{"compound": "TaNbSe (tantalum niobium selenide)", "space_group": "I4mm, no. 107", "method": "HSE03", "remark": "doubtful: it includes the strain energy of another functional's geometry", "total energy minus that of the P4mm configuration in which 54% of pairs are unlike [meV per atom]": -13.93}